Calculated properties

Calculations on BaNiRhCu intermetallic in R3m, rhombohedral with r2SCAN yield a volume-normalised absorption cross-section of a small spherical particle in water over 400–700 nm of 14 μm²/μm³ and a volume-normalised absorption cross-section of a small spherical particle in water over 700–1350 nm of 4.0 μm²/μm³.